When monoclinic (P21/c) Hf0.5Zr0.5O2 with Se on 1.56% of the anion sites (stress-free, one quasi-random Hf16Zr16O63Se cell) is calculated with r2SCAN+rVV10, the effective coordination number of Se is 3.7 and the mean bond length of Se is 2.570 Å.